{"compound": "Os₅Ir", "space_group": "Amm2, orthorhombic", "method": "HSE06", "remark": "doubtful: it includes the strain energy of another functional's geometry", "ΔH_f [eV per atom]": -0.01}
{"compound": "SrYMg₄Ir₂", "space_group": "Amm2, orthorhombic", "method": "LDA", "remark": "doubtful: it includes the strain energy of another functional's geometry", "ΔH_f [eV per atom]": -0.34}